First-principles data

Within Stillinger-Weber (force field), Zn3Cd2S3Se2 [Cm] is found to have a bulk modulus of 70 GPa.

Within DFT (PBE), O7 Sc1 Si2 Y1 [C2] is found to have a density of 3.662 g/cm³, a mean distance to the nearest neighbour of 1.739 Å, a lattice constant a of 6.748 Å, a lattice constant b of 8.768 Å, a lattice constant c of 4.731 Å and a β of the conventional cell of 101.9 °.

A (100) film of CsCNS (about 8 Å thick, with Se for the outermost S) was studied in HSE06@PBE, where its electron affinity equals 1.29 eV.

Within DFT (PBEsol), neutral interstitial hydrogen in O3-NaRhO₂ (calculated in a cell of 28 atoms) is found to have a net spin moment of the cell of 1 μB and a largest spin moment on one atom of 0.559 μB.

Within HSE06@PBE, GaP (gallium phosphide) is found to have a calculated widest gap near the Fermi level of 2.272 eV and a calculated gap between filled and empty levels of 2.272 eV. Experiment gives it a band gap of 2.24 eV (sphalerite, 298 K).

Within DFT (r2SCAN), Bi substituting for Mo in 2H-MoS2 [P63/mmc] (under +1% of biaxial strain in the (0001) plane, 1 in 8) (remark: doubtful) is found to have a net spin moment of the cell of 1.018 μB.

The (110) facet of LiI (lithium iodide) [Fm3̄m] (10.5 Å thick) was studied in HSE06@PBE, where its calculated smallest direct gap equals 4.462 eV. When bulk LiI (Fm-3m) is measured, the band gap is 6.0 eV.

a (001)-oriented rocksalt InN surface (9.4 Å thick) was studied in LDA (VWN) (remark: doubtful: it includes the strain energy of another functional's geometry), where its surface energy equals 1.12 J/m².

The (100) surface of SiGeO4 [P21] (13.2 Å film) was studied in DFT (PBEsol), where its ionization potential equals 6.69 eV.

Arsenic replacing selenium (site 2 of 3) in Mo1 S1 Se3 Ta1 [P3m1] (on 1 of 12 sublattice sites) was studied in PBE+D3(BJ), where its lattice constant a equals 3.325 Å, its lattice constant c equals 12.35 Å, its mean distance from the doped site to its 3 nearest neighbours equals 2.568 Å and its change in volume per atom equals -0.959 %.

a (010)-oriented Ge1 N2 O1 Si1 surface [Cc] (5.6 Å thick) was studied in DFT-LDA (remark: doubtful: it includes the strain energy of another functional's geometry), where its surface energy equals 2.12 J/m².

Within DFT (PBE), a (110)-oriented ordered Hf₀.₅Zr₀.₅N surface [P4/mmm] (6.9 Å thick) is found to have a density of states within about 0.2 eV of the Fermi level of 0.378 states/eV per atom.

Within DFT (PBE), a (010)-oriented Ge1 Ni1 Pd1 Si1 surface [P2₁/m] (6.9 Å thick) is found to have a work function of 4.38 eV.

Within rSCAN, neutral interstitial hydrogen in NbTi₃O₈ (niobium titanium oxide) [Cmmm] (calculated in a cell of 24 atoms) is found to have a density of states within about 0.4 eV of the Fermi level of 0.384 states/eV per atom.

intermetallic Y₂PdNiBi₂ [R3m] was studied in AM05, where its calculated gap between filled and empty levels equals 0.104 eV.

Within r2SCAN+rVV10, a (112̄0)-oriented ordered Sn₀.₂₅Ge₀.₇₅ surface [R3m] (hydrogen-terminated film, 4.2 Å thick) is found to have a calculated smallest direct gap of 2.224 eV.